When the ligand transfer F* + SiCl4 → Cl* + SiFCl3, which hands Cl to the added Zr atom (originally bonded to 6 F; already with 1 Cl in place of as many F) on β-ZrF4(100) with one added ZrF4 unit (1.54 nm² supercell) is calculated with transition-state theory on RPBE//r2SCAN+rVV10 (remark: r2SCAN+rVV10 missed its lab check on barriers), the base-10 logarithm of the forward rate per unoccupied site in s⁻¹, from the gas at 1 Torr, 150 °C is -15.4, the base-10 logarithm of the forward rate per unoccupied site in s⁻¹, from the gas at 1 Torr, 250 °C is -12.4 and the base-10 logarithm of the forward rate per unoccupied site in s⁻¹, from the gas at 1 Torr, 350 °C is -10.4.
When the reactant complex (RC) for AlH(CH3)2 + HN(CH3)2 → Al(N(CH3)2)(CH3)2 + H2 (protolysis, gas phase) (total electron spin 0) is calculated with ωB97M-V//ωB97X-D3(BJ) (remark: not checked against measurements), the enthalpy at 298 K with respect to the infinitely separated reactants is -121.4 kJ/mol.
We ran r2SCAN with HSE06 band edges + a hydrogenic model with r2SCAN's band mass on a substitutional yttrium impurity at the zinc site (Y(Zn)) in MgZnO2 [Pmc21] (ordered alloy) (remark: the host's gap may be too narrow; this method missed its lab check) and found that its (1+/0) CTL above the VBM is 3.78 eV and its (1+/0) CTL below the CBM is 0.08 eV.
We ran RPBE//r2SCAN+rVV10 on the reaction O-H* + Ta(NMe2)5 → O-Ta(NMe2)4* + HNMe2 (first ligand exchange) on hydroxylated m-ZrO2(001) with 7.5 bridging OH groups per nm² (1.07 nm² supercell) (remark: r2SCAN+rVV10 missed its lab check on barriers; the path ends above the lowest product, and the step's own rise may be far lower) and found that its overall energy barrier including desorption (largest rise from any state to a later one) is 1.83 eV.
We ran harmonic transition-state theory on optB88-vdW//rev-vdW-DF2 on the reaction MoH2Cp2* → MoH2(Cp)* + (Cp)* on Mo(110) precovered with 10.3 CO per nm² (supercell area of 1.75 nm²) (remark: the same calculation in rev-vdW-DF2 missed its lab check on clean surfaces' barriers; an adsorbate's ring lies on the surface, and has nearly left its metal; an adsorbed state may be short-lived; the saddle has no imaginary mode on a rigid slab; may be too fast, as any rise to the separated fragments isn't counted) and found that its log10 of the forward rate constant in s⁻¹ at 200 °C is 7.0, its log10 of the forward rate constant in s⁻¹ at 300 °C is 8.1 and its log10 of the forward rate constant in s⁻¹ at 400 °C is 8.8.
We ran r2SCAN meta-GGA on a defect pair of a substitutional cadmium impurity at the gallium site and a substitutional magnesium impurity at the gallium site (Cd(Ga)–Mg(Ga)) in hexagonal gallium(III) nitride (most favourable atomic arrangement for each defect charge) (remark: not checked against measurements) and found that its (0/1-) CTL above the VBM is 0.25 eV, its dε(0/-1)/dP, referenced to the VBM is 1 meV/GPa and its shift per unit pressure of the (0/-1) trap depth measured from the conduction band edge, EC − ET is 35 meV/GPa.
We ran r2SCAN+rVV10 on an orthorhombic (Pca2_1) HfO2(001) ferroelectric capacitor with W(110) electrodes at zero bias (8 cation planes thick, bcc W strained to fit the film, abrupt single-domain model, polarization counted from cubic fluorite, with 1 O added for each outermost cation at its top interface, polarized toward the top interface, planes counted from the interface that the polarization points away from) (remark: not checked against measurements) and found that its Fermi-level density of states of cation layer 7 is 0.0026 per eV per cation and its Fermi-level density of states of cation layer 8 is 0.058 per eV per cation.
We ran PBEsol on r2SCAN geometries on an extra La atom in densified amorphous SiO2 (Fermi level at mid-gap) (remark: not checked against measurements; the glass is a bond-switching model) and found that its equilibrium charge state is 1 e.
When the cleavage of the Ge–Si bond by aqueous F⁻ in the GeH2(SiH3)-SiH3 cluster model of SiGe (without additional explicit water molecules, etchant 1 mol L⁻¹, direct path (no adduct)) is calculated with PBE0-D3(BJ)/SMD//B3LYP-D4 (remark: this method missed its lab check; no saddle was found, so a constrained structure stands in for it; with so few waters the separated reactants lie too high, so the etchant seems too reactive), the activation free energy with respect to the isolated reactants at 25 °C (Ge–F formation with Ge–Si scission) is 104.0 kJ/mol.
We ran GGA-PBEsol on the Pt impurity on the (111) surface of copper (Cu) [Fm-3m] (unreconstructed (332) vicinal face, close-packed B ledges with triangular microfacets, 11.7 Å terraces, Pt(ad) in an hcp hollow on the terrace, one per 7.6 Å of ledge) (remark: not checked against measurements; on a coarse k-mesh) and found that its relative energy ΔE with respect to the preferred terrace adatom site is 0.02 eV.
When an extra F atom in amorphous Ru80P20 (in one cell, at the highest saddle of the easiest endless path, with nearby atoms Ru 2.00, Ru 2.12, P 2.16 Å away, without zero-point energy) is calculated with r2SCAN meta-GGA (remark: not checked against measurements; a most stable site has a host atom moved to another place, and a lower one may have been missed; for H in metallic glasses such barriers are mostly above the measured ones; a learned potential made the glass), the Ea for diffusion is 2.03 eV.
When a defect pair of a substitutional gold atom and a substitutional tellurium atom (Au(Si)–Te(Si)) in diamond cubic silicon (charge -1, atom: Au with 3 Si at 2.34 Å and 1 Te at 2.71 Å, part of the defect) is calculated with HSE06 ΔSCF on r2SCAN geometries (remark: such values missed their lab check, which had only other elements; the reference defect: the ground state's spin is unsure; one k-point can split like atoms by about 0.3 eV; the frozen core may make Au's shifts too large), the Au 4f core-level shift with respect to Au_Si in the -1 charge state is -0.92 eV.
We ran r2SCAN on r2SCAN+rVV10 geometries on a substrate-free TiO2 film (tetragonal rutile, P42/mnm) with (110) orientation and 6 layers of cations (2×1 cell, bare, 2 La and 1 V_O per 38 Å² cell with La substituted for Ti, dopants in the outermost cation layer) (remark: the same calculation in r2SCAN+rVV10 missed its lab check) and found that its segregation energy relative to the film center (negative if favorable) is -0.304 eV per La.
When a random distribution of F on the N sublattice of ditantalum nitride (Ta2N) [P-3m1] (N-site fraction 36%, overall site fraction 12.1/100) is calculated with GGA-PBEsol (remark: the lattice partly rebuilt itself on relaxing; a cell changed shape, which a film might not allow), the shortest F–F distance is 2.15 Å, the shortest F–N distance is 2.33 Å, the shortest F–Ta distance is 2.03 Å, the shortest N–N distance is 2.83 Å, the shortest N–Ta distance is 1.99 Å and the shortest Ta–Ta distance is 2.56 Å.
When Rh in solid solution in Ni2Al3 [P-3m1] (rich limits from the elemental reference phases or the onset of spontaneous vacancy formation, neglecting secondary compound phases) is calculated with PBEsol on r2SCAN geometries (remark: the same calculation in r2SCAN missed its lab check), the activation energy for Ni-vacancy-mediated diffusion at equilibrium under Ni-rich conditions, referenced to the most stable site is 4.67 eV and the Al-rich equilibrium activation enthalpy of diffusion via V_Ni, with its most stable site as the zero of energy is 3.12 eV.
We ran HISS on O at an interstitial site in amorphous In-Ga oxide (In:Ga = 1:2 at. ratio) (avg. over sites) (remark: a learned potential made the glass; not checked against measurements; it may sooner change its charge at some sites; a lower hop is often missed) and found that its lowest single-hop barrier (charge -2, the spare oxide ion moves on) is 1.16 eV.